We ran r2SCAN meta-GGA on monoclinic Ac5Rh2O12 (space group C2/m, No. 12) and found that its elastic shear modulus is 51 GPa and its Young modulus is 135 GPa. We ran r2SCAN meta-GGA on Lu3Pt4 (space group R-3) and found that its elastic shear modulus is 35 GPa and its Young modulus is 98 GPa. When CoPbGe (space group F-43m) is calculated with r2SCAN meta-GGA, the elastic shear modulus is 17 GPa and the Young modulus is 48 GPa. We ran r2SCAN meta-GGA on cubic Sc3ZnC (space group Pm-3m, No. 221) and found that its elastic shear modulus is 74 GPa and its Young modulus is 178 GPa. We ran r2SCAN meta-GGA on Tb2MgGe2 (space group P4/mbm) and found that its elastic shear modulus is 61 GPa and its Young modulus is 145 GPa. When rhombohedral Ra3Ir2O9 (space group R-3c, No. 167) is calculated with r2SCAN meta-GGA, the elastic shear modulus is 31 GPa and the Young modulus is 81 GPa. When rhombohedral Zn3BeSe4 (space group R3m, No. 160) is calculated with r2SCAN meta-GGA, the elastic shear modulus is 33 GPa and the Young modulus is 86 GPa. When monoclinic Na3GaS3 (space group P21/c, No. 14) is calculated with r2SCAN meta-GGA, the elastic shear modulus is 11 GPa and the Young modulus is 30 GPa.